1. tetragonal CoIrLaSi₂ in #119, V_Si× defect, 25 atoms/cell: GGA-PBEsol electronic density of states near the Fermi level (within about 0.4 eV) 0.594 states/eV per atom
2. tetragonal ordered Sn₀.₂Ge₀.₈ in #88, (100) surface, film thickness: 9.2 Å, termination: H: LDA ionization energy 4.52 eV
3. tetragonal Pd₉MnCa₂ in #123: PBEsol+DMFT largest persistent d-electron local moment in the paramagnet 4.128 Bohr magnetons, max. d-shell μ_inst 4.201 Bohr magnetons
4. hexagonal SnAgDy in #186, (101̄0) surface, 4.1 Å thick film: SCAN+rVV10 (remark: doubtful: it includes the strain energy of another functional's geometry) E_surf 1.33 J/m2
5. orthorhombic AgBaSi in #71: PET-OMat-S (machine-learned potential) bulk elastic modulus 41 GPa
6. tetragonal lanthanum cobalt oxyphosphide in #129, (100) surface, 5.8 Å thick film: LDA (remark: doubtful: it includes the strain energy of another functional's geometry) E_surf 1.33 J/m2
7. tetragonal Zn₄Rh₅Si in #123, (101) surface, 8.7 Å thick film: GGA-PBEsol electron work function 4.32 eV
8. Ga3Al5P5As3 in Cm, neutral P vacancy (site 1 of 5), 32-atom cell: r²SCAN mean outward displacement of first-shell atoms from the defect site -0.101 angstrom, maximum change in position of a host atom 0.458 angstrom